DFT results

single Al atom adsorbed at the B step edge (triangular microfacet) of Zn(0001) by r2SCAN+rVV10 (remark: this method missed its lab check on barriers; the adatom is metastable, as it's lower once it enters or rearranges the surface; the saddle is unconfirmed) -> hopping barrier for interlayer transport down the step, measured from the upper-edge site 0.312 eV